DFT results

Within r2SCAN, N diffusion along the coincidence interface of Cu(111) with Ta-terminated WC-type TaN(0001) (matched at 4:3 surface cells, rotated by 30°, TaN strained by -0.6% and -0.6%) (remark: this method missed its lab check; an idealized interface) is found to have a Q ∥ [$\bar{1}$01] (incl. any defect formation) of 0.80 eV, a Q ∥ [1$\bar{2}$1] (incl. any defect formation) of 0.80 eV, a minimum activation energy over directions, referenced to bulk diffusion of -0.28 eV and a difference between grain-boundary and bulk activation energies plus segregation energy (lowest-barrier direction) of -3.05 eV.

Within RPBE, intragranular diffusion of W in bulk Cu (remark: the same calculation in r2SCAN missed its lab check) is found to have a Q$_{d}$, including any defect formation of 2.11 eV.